First-principles data

single Mo adatom on the Cu(111) surface alloy with 25 at.% Pt in the outermost layer; transition-state theory on PBEsol with r2SCAN+rVV10's prefactor (remark: not checked against measurements; the added element's arrangement is assumed); rate per path of hopping in the easiest direction (25 °C): 3e+08 s⁻¹; rate per path of hopping in the easiest direction (100 °C): 1.7e+09 s⁻¹; rate per path of hopping in the easiest direction (250 °C): 1.2e+10 s⁻¹; rate per path of hopping in the easiest direction (400 °C): 3.7e+10 s⁻¹
silanol-terminated alpha-cristobalite SiO2 (101) surface, 4.9 OH nm⁻², all single silanols, etch step (*O)3SiH + H2O(g) → (*O)2SiH(OH) + *OH (H2O breaking the Si-O back bond), 1.63 nm² surface cell; transition-state theory on HSE06-D3(BJ)//r2SCAN+rVV10 (remark: r2SCAN+rVV10 missed its lab check on barriers); log10 of the rate of crossing the barrier in s⁻¹ (from the gas at 1 Torr, per free site, 25 °C): -18.6; log10 of the rate of crossing the barrier in s⁻¹ (from the gas at 1 Torr, per free site, 250 °C): -9.8; log10 of the rate of crossing the barrier in s⁻¹ (from the gas at 1 Torr, per free site, 600 °C): -4.9; log10 of the rate constant of crossing the barrier in s⁻¹ (from the adsorbed state, 25 °C): -18.2; log10 of the rate constant of crossing the barrier in s⁻¹ (from the adsorbed state, 250 °C): -5.2; log10 of the rate constant of crossing the barrier in s⁻¹ (from the adsorbed state, 600 °C): 1.7
layer of adsorbed C5H5 on a Pt(111) slab, surface cell area 1.69 nm²; rev-vdW-DF2; work function (0.6 per nm²): 5.19 eV; mean Bader charge per adsorbate (0.6 per nm²): 0.14 e; work function (1.2 per nm²): 4.57 eV; mean Bader charge per adsorbate (1.2 per nm²): 0.09 e; work function (1.8 per nm²): 4.14 eV; mean Bader charge per adsorbate (1.8 per nm²): 0.02 e
reaction SiH2SiH2* → 2 SiH2* on Si/Ti-terminated C54-TiSi2(131) (axes a < b < c); r2SCAN+rVV10//rev-vdW-DF2 (remark: not checked against measurements); reaction energy (each species adsorbed separately): -1.10 eV
rearranged form of fluorinated β-Ga2O3(010), with terminal F and bridging F, after replacing 1.5 O per nm² by 2 F each, reaction O(surface) + 2 HF(g) → 2 F(surface) + H2O(g), 1.37 nm² surface cell; rev-vdW-DF2//r2SCAN+rVV10 (remark: not checked against measurements); mean reaction energy (from zero up to this coverage): -0.77 eV; mean reaction energy (from 0.7 per nm² up to this coverage): -1.01 eV
Si3Ge (P-4m2) with a substitutional In concentration of 7.5×10²⁰/cm³ (6.25% of Ge lattice sites), periodically doped ordered alloy, neutral impurities, r2SCAN cell parameters from before doping, excluding SOC; TASK on r2SCAN geometries (remark: not checked against measurements); energy of the conduction valley at 0.33 of the way from Γ to Z relative to the band edge (undoped host): 0.254 eV; change on doping in the energy of the conduction valley at 0.33 of the way from Γ to Z relative to the band edge: -0.007 eV
sapphire (alumina), Al-site Ir (Ir_Al), total magnetic moment 2 μB for q = -2 and 1 μB for q = -3; r²SCAN (remark: one charge is never the lowest (negative U); the spin is unsure; from an extrapolated curve; such values missed their lab check); relaxation energy (charge -3, from the geometry of charge -2): 3.05 eV
Pd2 Ta1 (space group Immm, no. 71); HSE06 (remark: not checked against measurements); product ρλ of resistivity and mean free path (constant mean free path, along a): 7.39 ×10⁻¹⁶ Ω m²; product ρλ of resistivity and mean free path (constant mean free path, along b): 8.22 ×10⁻¹⁶ Ω m²; product ρλ of resistivity and mean free path (constant mean free path, along c): 18.7 ×10⁻¹⁶ Ω m²; product ρλ of resistivity and mean free path (constant mean free path, averaged over directions): 9.66 ×10⁻¹⁶ Ω m²
NH2/H-terminated AlN(10-10) (one NH2 on each surface Al, one H on each surface N), band of the N-H stretch of hydrogen-bonded NH bonded to three Al (one mode per cell) at the reacting site after the step N-H* + Hf(NEtMe)4 → N-Hf(NEtMe)3* + HNEtMe, cell area 0.9 nm²; GGA-PBEsol (remark: the product may have lower forms); mean length of the stretching bonds: 1.050 Å
dissociation of GaH2F⁻ into GaH2 and F⁻ in the gas phase; ωB97M-V//ωB97X-D3(BJ) (remark: not checked against measurements); dissociation energy at 0 K: 2.77 eV
clean Mo(110) surface, reaction Ru(tmm)(CO)3 → C7H5O3Ru* + H* (by C-H scission; Ru(tmm)(CO)3 = tricarbonyl(trimethylenemethane)ruthenium), supercell area 1.12 nm², p_gas = 10 Pa; transition-state theory on r2SCAN+rVV10 (remark: this method missed its lab check on sticking probabilities; the adsorbed molecule has a nearly broken bond; with estimated vibrations); Arrhenius activation energy of the reaction from the adsorbed state (250 °C): 0.44 eV; log10 of the prefactor of the reaction from the adsorbed state in s⁻¹ (250 °C): 13.3; log10 of the rate constant of the reaction from the adsorbed state in s⁻¹ (250 °C): 9.1
InGaZnO4 with an amorphous structure, O atom (bonded to 4 In; 3.65 Å from the defect) at interstitial H (charge +1; as a hydroxyl; nearest metals Zn at 2.4 Å, In at 2.7 Å, In at 2.9 Å, Zn at 2.9 Å and In at 2.9 Å); r²SCAN (remark: not checked against measurements; a learned potential made the glass; includes a lasting rearrangement of the glass; without the cell's charged background, about 0.2 eV higher per unit of positive charge; with the core hole its sign may differ); initial-state O 1s binding-energy shift (relative to its element's mean in the defect-free film): -0.45 eV; initial-state O 1s binding-energy shift (relative to the same atom without the defect): -0.09 eV
gas-phase reaction Hf(CH3O)3Cp + Si(OH)(NH2)3 → Hf(OSi(NH2)3)(CH3O)2Cp + CH3OH, second reactant: a molecular model of a silanol on nitride; surface modeled: silicon nitride; ωB97M-V//ωB97X-D3(BJ) (remark: not checked against measurements); reaction enthalpy at 298 K: -22.5 kJ/mol; Gibbs energy of reaction at 100 °C and 1 bar: -8.2 kJ/mol; Gibbs energy of reaction at 200 °C and 1 bar: -4.1 kJ/mol; Gibbs energy of reaction at 300 °C and 1 bar: 0.1 kJ/mol; Gibbs energy of reaction at 400 °C and 1 bar: 4.4 kJ/mol
defect complex of an oxygen vacancy and an added hydrogen atom near the a-HfO2/a-InGaZnO4 heterointerface, within non-crystalline InGaZnO4, 1.0 Å from interface no. 1; r²SCAN (remark: one site in one model; one charge is only metastable; the glass itself may hold the carrier; the same calculation in HSE06 missed its lab check); transition level above valence band of amorphous InGaZnO4 (0/-1): 2.18 eV
N3≡Ga• dangling bond near the Si3N4/GaN polar-face interfaces, 0.6 Å into the GaN from interface 1, the Ga face, (0001), of GaN against Si3N4, total charge 0, reaction: among the atoms of Ga-H + HF, a step that breaks Ga-H, Ga-F, Si-F and N-H and forms Ga-F and H-H; r²SCAN (remark: one path at one site in one model; a more direct path may be much lower; only H's modes are counted; not checked against measurements); zero-point correction to the forward barrier (with hydrogen): -0.104 eV; zero-point correction to the forward barrier (with deuterium): -0.073 eV; zero-point correction to the reverse barrier (with hydrogen): -0.024 eV; zero-point correction to the reverse barrier (with deuterium): -0.017 eV; zero-point correction to the reaction energy (with hydrogen): -0.079 eV; zero-point correction to the reaction energy (with deuterium): -0.056 eV
gas-phase dissociative ionization e⁻ + disilazane → SiH3NH⁺ (rearranged) + SiH3 + 2 e⁻; r2SCAN-D4//ωB97X-D3(BJ) (remark: not checked against measurements); thermochemical threshold energy at 0 K: 10.31 eV